First-principles data

When an N atom (bonded to 3 H, and to Al of the surface) of intact adsorbed NH3 on pristine surface of amorphous Al2O3 (at a coverage of 0.90/nm²) is calculated with HSE06 ΔSCF on r²SCAN+rVV10 geometries (remark: one small patch, and a learned potential made the glass), the EB(N 1s) (adsorbate-free surface E_vac = 0, calibrated to one experimental line) is 407.77 eV. We ran r²SCAN ΔSCF on r²SCAN+rVV10 geometries on a surface N atom (bonded to 3 Si; 2.0 Å below the adsorbate-free surface's top heavy atom; one of 2 alike) beside intact adsorbed BCl3 on bare β-Si3N4(10-10) (coverage 0.76 per nm²) (remark: its lab check passed, but had no case like this; at best metastable, as a reacted form is lower; a bond of the surface opens) and found that its EB(N 1s) (adsorbate-free surface E_vac = 0, calibrated to one experimental line) is 403.23 eV, its N 1s CLS relative to the substrate component is -0.28 eV, its initial-state component of the N 1s binding energy shift with respect to the substrate line is -0.08 eV and its screening component of the substrate-referenced nitrogen 1s binding-energy shift is -0.20 eV. When an N atom (in C4H12N2Ti; bonded to 2 C and Ti, and to W of the surface) of the adsorbed product of the step Ti(NMe2)3* → Ti(NMe2)2* + NMe2* (earlier: Ti(NMe2)4 dissociates at its bond to NMe2) on bare W(110) (coverage 0.88 per nm²) is calculated with r²SCAN ΔSCF on r²SCAN+rVV10 geometries (remark: its lab check passed, but had no case like this; the product may have lower forms), the EB(N 1s) (EF = 0, calibrated to one experimental line) is 398.45 eV. When a surface N atom (bonded to 3 Al, and to Si of the adsorbate; 0.2 Å above the adsorbate-free surface's top heavy atom) beside reacted SiHCl3 (split into Cl2HSi (on Al and N) and Cl (on Al)) on bare AlN(10-10) surface (at a coverage of 1.08/nm²) is calculated with HSE06 ΔSCF on r²SCAN+rVV10 geometries (remark: its lab check passed, but had no case like this; other products may be lower), the EB(N 1s) (adsorbate-free surface E_vac = 0, calibrated to one experimental line) is 402.53 eV and the N 1s CLS relative to the substrate component is 1.41 eV.